CuAu (space group R-3m, No. 166), Ni dopant on an Au site (Ni_Au), site fraction 1/16 by DFT (r2SCAN) => substitution energy 0.15 eV
Mg2CaS3 (space group P-3m1, No. 164) by hybrid DFT (HSE06) => volume 19.3 Å³ per atom
Al3NiPtRh (space group P4mm, No. 99), neutral Al-on-Pt antisite defect (Al_Pt), 24-atom supercell by DFT (r2SCAN) => density of states within about 0.4 eV of the Fermi level 0.337 states/eV per atom
AlAu3Pd3Ni (space group C2/c, No. 15) by PET-OMat-S (machine-learned potential) => transverse speed of sound in a polycrystal 1.663 km/s, elastic Debye temperature 224.2 K
Ti5NbO12 (space group C2/m, No. 12) by DFT-PBEsol => density of states within about 0.4 eV of the Fermi level 0.434 states/eV per atom
Al2Cr (space group I4_1/amd, No. 141), (001) surface, d_slab = 5.8 Å by hybrid DFT (HSE06) => net magnetic moment 1.29 μB per atom
orthorhombic CuSrO2, Mg dopant on a Cu site (Mg_Cu), site fraction 1/8 by r2SCAN+D3(BJ) => density of states within about 0.4 eV of the Fermi level 0.208 states/eV per atom
Al5BN3As3 (space group P3m1, No. 156), Te dopant on an As site (Te_As) (site 3 of 3), site fraction 1/12 by optB88-vdW => density of states within about 0.4 eV of the Fermi level 0.127 states/eV per atom
NdY3S6 (space group P21/m) by DFT (r2SCAN) => largest spin moment on one atom 2.722 μB
CrRh2Se4 (space group P-1), Ir substituting for Rh, 1 in 8 by DFT-PBEsol => density of states within about 0.4 eV of the Fermi level 0.552 states/eV per atom, net spin moment of the cell 0.004 μB, largest spin moment on one atom 2.556 μB
W3TaS7Te (space group P3m1, No. 156), neutral S self-interstitial (S_i), 36-atom cell, μi = μi(pure element) by r2SCAN+D3(BJ) (remark: doubtful: the cells may differ in a second way, such as a distortion that only some of them made, so their differences needn't come from the stated change) => formation energy -0.14 eV
1T-NbTe2 (space group P-3m1), Sn substituting for Te, 12.5% Sn by r2SCAN+D3(BJ) => density of states within about 0.4 eV of the Fermi level 0.612 states/eV per atom
ZnCaBa4 (space group P4/mmm, No. 123) by vdW-DF2 (remark: doubtful: it includes the strain energy of another functional's geometry) => formation energy -0.10 eV per atom
AlCrIn2O6 (space group R3, No. 146) by DFT-PBEsol => hole mass (harmonic mean over directions) 3.287 m_e, shear modulus (Hill average) 92.31 GPa, Young's modulus (Hill average) 237.4 GPa, elastic constant C11 354.4 GPa, elastic constant C12 159.9 GPa, elastic constant C13 116.8 GPa
Cd2SnGeP4 (space group I-4), (100) surface, 14.5 Å film by MS0 => electron affinity 3.97 eV
V5NbC4 (space group P4/m, No. 83) by DFT (r2SCAN) => density 6.706 g/cm³, mean distance to the nearest neighbour 2.175 Å, lattice constant a 5.772 Å, lattice constant c 2.941 Å, mean distance from Nb to its 4 nearest neighbours 2.255 Å, mean distance from V to its 4 nearest neighbours 2.193 Å
GaPtZr4 (space group I422, No. 97), Y dopant on a Zr site (Y_Zr), site fraction 1/16 by BEEF-vdW => substitution energy 0.32 eV
AlInTe3 (space group R3m, No. 160), two-dimensional crystal, layer number N = 1 by DFT (LDA) => calculated band gap 0.00 eV
SnMgSb2 (space group I-42d, No. 122), (110) surface, d_slab = 9.2 Å by hybrid DFT (HSE06) => ionization potential 5.19 eV
Fe2La2P2N (space group C2/m, No. 12), (110) surface, d_slab = 10.4 Å by DFT (r2SCAN) => mean distance to the nearest neighbour 2.110 Å, distance between the film's outermost nuclei 9.617 Å, shortest distance between two atoms 1.730 Å
GaPtSi, film with its surfaces parallel to the (101) planes, film thickness ~10 Å, plane indexed on the ordered lattice, Al replacing the outermost Ga atoms by hybrid DFT (HSE06) => calculated band gap 0.00 eV
CoPS (space group P2_1/c, No. 14), (010) surface, d_slab = 8.0 Å by r2SCAN+rVV10 => surface energy 1.81 J/m²
InZnPt2Sr (space group I-4m2, No. 119), neutral Pt-on-In antisite defect (Pt_In), 25-atom cell, μi = μi(pure element) by hybrid DFT (HSE06) (remark: doubtful: it includes the strain energy of another functional's geometry) => formation energy 0.63 eV
Au2Cu2ZrLi (space group Imm2, No. 44) by DFT (LDA) => density of states within about 0.4 eV of the Fermi level 0.579 states/eV per atom
HfZr3P4 (space group P3m1), neutral Zr vacancy (site 3 of 3), 32-atom cell by DFT (r2SCAN) => mean outward shift of the defect site's first shell of neighbours -0.024 Å, largest shift of a host atom 0.106 Å
ordered Sn0.2Ge0.8Se0.6Te0.4 (space group P1, No. 1), neutral Se-on-Ge antisite defect (Se_Ge) (site 1 of 4), 30-atom cell, μi = μi(pure element) by mBEEF (remark: doubtful: it includes the strain energy of another functional's geometry) => formation energy 1.41 eV
V4GaS8 (space group F-43m), (001) surface, 4.8 Å film by DFT-PBEsol => ionization potential 5.23 eV
WMoSSe3 (space group P21/m), sheet, 2 layers by TM => hole mass (harmonic mean over directions) 1.413 m_e
SnInSrH (space group P3m1, No. 156) by PET-OMAD-S+D3(BJ) (machine-learned potential) => bulk modulus 41 GPa
Al3Pd5 (space group Pbam, No. 55), Pt dopant on a Pd site (Pt_Pd) (next to 5 Al and 7 Pd), site fraction 1/20 by hybrid DFT (HSE06) => substitution energy -0.15 eV
SnSi5C6 (space group Cm), neutral C vacancy (site 1 of 6), 36-atom cell by LAK => calculated widest gap near the Fermi level 0.659 eV, calculated gap between filled and empty levels 0.659 eV
CrTe2I (space group C2/m, No. 12) by rVV10 => largest spin moment on one atom 3.079 μB